DFT results

We ran r2SCAN+rVV10 on Hf2S3Se [Pm, #6] (remark: doubtful) and found that its CBM effective mass is 0.58 m_0.
We ran HSE06 on the (10-10) face of Sr-Pt-Al compound SrPtAl2 [R-3m, #166] (9.9 Å film) (remark: doubtful: it includes the strain energy of another functional's geometry) and found that its surface energy is 1.2 J m-2.
When Bi2SnO5 (bismuth tin oxide) [Cmc2_1, #36] is calculated with optB88-vdW, the CBM effective mass is 0.56 m_0.
We ran PBEsol on a neutral O-site vacancy (V_O) (site 2 of 4) in MgFeCr4O8 (magnesium iron chromium oxide) [Imm2, #44] (28-atom cell) and found that its DOS within ~0.4 eV of E_F is 0.246 states/eV per atom, its spin polarisation in the vicinity of the Fermi level is -92.73 %, its net μ_spin per cell is 8 μ_B and its largest local spin magnetic moment μ_spin is 3.271 μ_B.
When Ga3AlBAs5 [Imm2, #44] is calculated with LDA, the calculated maximum bandgap in the neighbourhood of the Fermi energy is 0.520 eV and the calculated HOMO-LUMO energy gap ΔE_HL is 0.520 eV.
We ran SOGGA11 on neutral H in an interstitial position (H_i) in Mn-Fe-Pt-Ni compound MnFePt2Ni12 [P4/mmm, #123] (32-atom cell, from the pure elements) (remark: doubtful: it includes the strain energy of another functional's geometry) and found that its E_form is 0.4 eV.
We ran r2SCAN+D3(BJ) on Ti2Pt2S6TeSe [P1, #1] and found that its average volume per atom is 20 Å3/atom.
When Cr substituting for Mn in PdBi2MnO6 [R3] (1 in 4) is calculated with MS-B86bl (remark: not the ground state; doubtful: the moment doesn't fit the electron count, so bands are partly filled on this k-mesh), the calculated HOMO-LUMO energy gap ΔE_HL is 0.000 eV.
We ran PBEsol on a slab cut parallel to the (100) plane of Ti-Nb-Ga compound TiNb2Ga2 (about 14 Å thick (on the ordered crystal's own axes), with In for the outermost Ga) and found that its calculated E_gap is 0.0 eV.
We ran PBEsol on Y on the Sc site (Y_Sc) in ScCuZrSe4 (scandium copper zirconium selenide) [Imma, #74] (1 in 4) and found that its substitutional energy is -0.2 eV.
We ran PBEsol on a neutral In-site vacancy (V_In) (6-fold site) in Au4In2Sb (gold indium antimonide) [P2_1/m, #11] (28-atom cell, from the pure elements) and found that its E_form is 1.1 eV.
We ran r2SCAN on Ga on the Si site (Ga_Si) (site 2 of 2) in Sn3Si3N8 [C2, #5] (1 in 6) and found that its net μ_spin per cell is 0.999 μ_B and its largest local spin magnetic moment μ_spin is 0.129 μ_B.
When the (110) face of Ti-Pd compound Ti3Pd2 [P4/mmm, #123] (8.0 Å film) is calculated with r2SCAN (remark: doubtful: two programs disagree under PBEsol), the total magnetic moment per atom is 0.3 Bohr magnetons per atom.
We ran r2SCAN+SOC on Ga on the Si site (Ga_Si) in SrAuSi (strontium gold silicide) [P-6m2, #187] (1 in 8) and found that its substitutional energy is 0.1 eV.
We ran HSE06 on the (100) face of Sc-Zr-In compound ScZrIn [I4mm, #107] (4.9 Å film) and found that its work function is 3.3 eV.
When N on the O site (N_O) (3-fold site) in BaHfV2O8 (barium hafnium vanadium oxide) [P-3m1, #164] (4.17% N) is calculated with PBEsol, the net μ_spin per cell is 1 μ_B and the largest local spin magnetic moment μ_spin is 0.530 μ_B.
When the (111) face of Cs2TcBr6 (cesium technetium bromide) [Fm-3m, #225] (12.1 Å film) is calculated with r2SCAN, the work function is 5.2 eV.
We ran PET-MAD-S 1.6 (machine-learned potential) on the (101) face of Hf5RhSb2 (hafnium rhodium antimonide) [I4/mcm, #140] (9.8 Å film) and found that its surface energy is 1.7 J m-2.
We ran PBEsol on a neutral Nb-site vacancy (v_Nb) in Nb-V-Mo compound NbV5Mo2 [I4/mmm, #139] (32-atom cell) and found that its DOS within ~0.4 eV of E_F is 1.284 states/eV per atom.
When Cu on the Mo site (Cu_Mo) in D019 MoIr3 (1 in 6) is calculated with r2SCAN+SOC, the DOS within ~0.4 eV of E_F is 0.585 states/eV per atom.
When the (001) face of CeScSb (cerium scandium antimonide) [I4/mmm, #139] (8.1 Å film) is calculated with PBEsol, the surface energy is 0.8 J m-2.
When Ni on the Rh site (Ni_Rh) in Hf-Fe-Rh compound Hf3FeRh2 [P4/mmm, #123] (1 in 8) is calculated with r2SCAN (remark: doubtful), the net μ_spin per cell is 4.15 μ_B.
When P substituting for Se in Y4CSeS2 [P2/m] (25% P) is calculated with r2SCAN, the lattice constant a is 6.729 Å, the lattice parameter b is 3.841 Å, the lattice parameter c is 6.807 Å, the average distance from the impurity site to the 6 nearest atoms is 2.727 Å and the atomic volume change ΔΩ/Ω_0 is -0.345 %.
When HfW2TiO8 (hafnium tungsten titanium oxide) [Cmm2, #35] is calculated with PBEsol, the DOS within ~0.4 eV of E_F is 0.434 states/eV per atom.
We ran PBEsol on the (101) face of Mg-Ga-Sn compound Mg4GaSn [P4/mmm, #123] (15.2 Å film) and found that its surface energy is 0.6 J m-2.
We ran TM on the (010) face of Ta2VO6 (tantalum vanadium oxide) [C2/m, #12] (7.4 Å film) and found that its total magnetic moment per atom is 0.3 Bohr magnetons per atom.
We ran PBEsol on the (001) face of Hf2Ta2C3 (hafnium tantalum carbide) [C2/m, #12] (10.6 Å film) and found that its work function is 4.0 eV.
We ran r2SCAN on the (101) face of Sr-Ca-Au compound SrCa2Au3 [P4/mmm, #123] (6.9 Å film) and found that its avg. NN distance r_NN is 2.970 Å, its vertical distance between the film's topmost and bottommost nuclei is 6.061 Å and its shortest interatomic contact is 2.797 Å.
When the (11-20) face of Ba-Au-Sn compound BaAuSn [P-6m2, #187] (4.9 Å film) is calculated with r2SCAN (remark: doubtful), the DOS within ~0.2 eV of E_F is 0.820 states/eV per atom.
When the (110) face of Ru-Co-Ni compound RuCo4Ni3 [Pmm2, #25] (4.1 Å film) is calculated with PBEsol, the DOS within ~0.2 eV of E_F is 1.486 states/eV per atom, the spin polarisation in the vicinity of the Fermi level is -36.01 % and the largest local spin magnetic moment μ_spin is 1.832 μ_B.
We ran HSE06 on the (100) face of Ti-Pt-Al compound Ti2PtAl3 [Cmmm, #65] (9.5 Å film) and found that its calculated E_gap is 0.0 eV.
We ran rVV10 on Cd on the Te site (Cd_Te) (site 3 of 3) in α-As2Te3 (1 in 18) and found that its substitutional energy is 0.6 eV.